Simulation summary

Crystal, Symmetry, expt., Theory, Result
Ga3Pt12Nb, "P4/mmm, No. 123", -, r2SCAN, elastic tensor component C11 333 GPa; elastic tensor component C12 197 GPa; elastic tensor component C13 194 GPa; elastic tensor component C33 328 GPa; elastic tensor component C44 93.8 GPa; elastic tensor component C66 99.7 GPa
Cs2TiPo3O12, R-3m, -, r²SCAN+SOC, valence-band spin splitting Δv 0.00 meV; linear-in-k valence-band spin-splitting parameter 0.00 eV Å; conduction band spin-splitting energy 0.00 meV; CB spin-splitting coefficient α 0.00 eV Å
Y3SbO7, "Cmcm, No. 63", -, r2SCAN, elastic tensor component C11 264 GPa; elastic tensor component C12 99.2 GPa; elastic tensor component C13 111 GPa; elastic tensor component C22 305 GPa; elastic tensor component C23 116 GPa; elastic tensor component C33 315 GPa
Rb2CuAs, Cmcm, -, r²SCAN+rVV10, energy above the convex hull 0.0 meV/atom; atomization energy per atom 2.63 eV atom⁻¹; ρ 4.25 g/cc
HfZrMoPt, F-43m, -, r2SCAN, Hf 5d projected DOS at the Fermi level (states/eV per Hf atom) 0.29; Zr 4d projected DOS at the Fermi level (states/eV per Zr atom) 0.32; Mo 4d projected DOS at the Fermi level (states/eV per Mo atom) 0.27; Pt 5d projected DOS at the Fermi level (states/eV per Pt atom) 0.33
double perovskite BiLuSr2O6, -, -, r²SCAN+SOC, valence-band spin splitting Δv 0.00 meV; linear-in-k valence-band spin-splitting parameter 0.00 eV Å; conduction band spin-splitting energy 0.00 meV; CB spin-splitting coefficient α 0.00 eV Å
PuURbO6, "C2/m, No. 12", -, r²SCAN+U, mean atomic volume 19.2 Å^3/atom
Ga2RhLaSi, "Imm2, No. 44", -, r2SCAN, closest Rh–Si contact distance 2.44 Å; closest Ga–Si contact distance 2.50 Å; dNN(Ga–Ga) 2.52 Å; closest La–Ga contact distance 3.21 Å
CuRh2Y2Si3, "Amm2, No. 38", -, r2SCAN, "Drude plasma energy ħΩ_p 3.86 eV; vF,rms 5.06 ×10⁵ m/s; resistivity–mean free path product (ρλ) 17.9 ×10⁻¹⁶ Ω m²; smallest intraband plasma frequency 3.32 eV; maximum Drude plasma frequency 4.22 eV; ρλ along the most favorable axis 16.5 ×10⁻¹⁶ Ω m²"
Pd4Si, "P4/nbm, No. 125", -, r2SCAN, mean atomic volume 15.0 Å^3/atom
Ni2CaSi, "Cmcm, No. 63", -, r2SCAN, "optical dielectric constant (real part, 633 nm) -2.2; imaginary part of the dielectric function at 633 nm 16"
AuNdSb2, "P4/nmm, No. 129", -, r²SCAN+rVV10, DOS(EF) 0.29 per eV per atom
Pu2Br3Cl, "C2/m, No. 12", -, r²SCAN+U, net magnetization 0.69 T
Pb2KSbCl8, "P2/m, No. 10", -, r²SCAN+rVV10, energy above the convex hull 76 meV/atom; atomization energy per atom 3.12 eV atom⁻¹; ρ 3.82 g/cc; formation energy with SOC -1.362 eV atom⁻¹
CsRbTe5, Cm, -, r²SCAN+SOC, valence-band spin splitting Δv 0.00 meV; linear-in-k valence-band spin-splitting parameter 0.06 eV Å; conduction band spin-splitting energy 21 meV
Al5Ni2Mn, "I4/mmm, No. 139", -, r2SCAN, mean atomic volume 13.2 Å^3/atom
VBiO4, "Pnna, No. 52", "VBiO4 (phase not stated): refractive index = 2.45 (at 670 nm, mean index)", r²SCAN shifted to the HSE06 gap, long-wavelength index of refraction 2.43; ε_inf 5.92; refractive index at 589 nm 2.57; zero-frequency electronic birefringence Δn(0) 0.163; birefringence at 589 nm 0.202; Abbe number 14
C5H4N2O4Zn, "P2_1/c, No. 14", -, r²SCAN+rVV10, rate of change of the band gap with pressure -110 meV/GPa; calculated slope of Eg versus the natural logarithm of volume 3.56 eV; calculated slope of the minimum direct gap vs. ln(V/V0) 3.55 eV; modulus of hydrostatic compression 32.4 GPa
CrBr2F2, "Cmmm, No. 65", -, HSE06, calculated band gap 1.02 eV
Ta4Li3RbO12, "Im-3, No. 204", -, r2SCAN, cohesive energy including spin-orbit coupling 6.34 eV atom⁻¹
InCuHo, "P-62m, No. 189", -, r2SCAN, volume-specific absorption cross-section σ_abs/V of a small sphere in H₂O (400–700 nm) 17 μm²/μm³; volume-specific absorption cross-section σ_abs/V of a small sphere in H₂O (700–1350 nm) 4.9 μm²/μm³
WPdB, Cmcm, -, r2SCAN, "Drude plasma energy ħΩ_p 5.13 eV; vF,rms 5.53 ×10⁵ m/s; resistivity–mean free path product (ρλ) 11.9 ×10⁻¹⁶ Ω m²; smallest intraband plasma frequency 3.75 eV; maximum Drude plasma frequency 6.10 eV; ρλ along the most favorable axis 8.36 ×10⁻¹⁶ Ω m²"
Ba2O2F6, "P-1, No. 2", -, r²SCAN shifted to the HSE06 gap, refractive index at 589 nm in a direction 21° from the a axis 1.50; 589 nm refractive index along an indicatrix axis inclined at 37° to b 1.70; principal refractive index at 589 nm (axis inclined 51° to c) 3.41
AlZn3Sc2, "Fmmm, No. 69", -, r2SCAN, main component Vzz of the EFG tensor at Al 2.90 ×10²¹ V/m²; EFG asymmetry parameter η at the Al site 0.03; magnitude of e²qQ/h at the Al site 10.3 MHz; highest zero-field quadrupole resonance frequency of the Al nuclei 3.08 MHz